V<sub>2</sub>AlC in P6<sub>3</sub>/mmc, Ir diffusion by exchange with a vacancy, on the Al sublattice, in a pair with one Al vacancy by r2SCAN meta-GGA -> magnetic moment of Ir at the transition state 0 μB, saddle-point relaxation volume -0.3 Å^3, d<sub>min</sub>(Ir-V) at the TS 2.42 angstrom, d<sub>min</sub>(Ir-Al) at the TS 2.44 angstrom